First-principles data

Task: estimate the DFT-r2SCAN result for orthorhombic Sc4As3Se in Cmmm (face: (2 0 1)).
Answer: surface energy of the lowest termination of (201) 0.67 J/m² and work function of the lowest termination of (201) 3.66 eV

When Na2ZnO2 (phase not stated) is measured, the formation enthalpy is -188 kcal/mol, or -1.63 eV/atom (298 K).
Task: estimate the DFT-r2SCAN result for monoclinic Na2ZnO2 in P21/c.
Answer: formation energy -1.54 eV/atom

Task: estimate the DFT-r2SCAN result for a neutral Cu vacancy in Cu2CdSiTeSe3 in Cm.
Answer: change of the net moment by a vacancy 0.00 μB

Q: What does DFT-r2SCAN give for orthorhombic Pt5Cu2Si in Pbam?
A: The formation energy is -0.37 eV/atom.

Task: estimate the r2SCAN+rVV10 result for tetragonal LuB4(001) in P4/mbm.
Answer: work function 3.50 eV

Task: estimate the DFT-PBEsol result for pyrochlore Nd2Zr2O7.
Answer: share of the positive part of the expansion at 300 K that modes with a negative Grüneisen parameter cancel, by PBEsol 0.00 %

Q: What does RPBE give for cubic Ce4Rh12Si(111) in Im-3m?
A: The adsorption energy of H by RPBE is -0.70 eV, the adsorption energy of CO by RPBE is -2.283 eV and the adsorption energy of H less that of CO by RPBE is 1.58 eV.

Task: estimate the r2SCAN+U result for ZnNi3B4O10 in P1.
Answer: formation energy -2.09 eV/atom

Task: estimate the DFT-r2SCAN result for half-Heusler MgNiSb in F-43m.
Answer: density 6.20 g/cm³, energy above competing phases -51 meV/atom, cohesive energy 3.40 eV/atom and states at Fermi level 0.48 per eV per atom

Experiment gives Bi4S3 (R-3m) a density of 7.97 g/cm³ (ikunolite, natural mineral, about 8% of S replaced by Se, X-ray cell).
Task: estimate the DFT-r2SCAN result for ikunolite (Bi4S3) in R-3m.
Answer: density 7.32 g/cm³, energy above competing phases 38 meV/atom, cohesive energy 2.84 eV/atom and states at Fermi level 0.09 per eV per atom

Q: What does r2SCAN+U give for triclinic Co2As2O5 in P-1 (remark: the magnetic order is undecided)?
A: The largest atomic moment is 2.60 μB, the magnetisation is 0.29 T and the lead of parallel spins over the best other order is -3 meV per magnetic atom.

Q: What does DFT-r2SCAN give for monoclinic Mg3Al9O15N in Pm?
A: The density is 3.61 g/cm³, the energy above competing phases is 13 meV/atom and the cohesive energy is 6.17 eV/atom.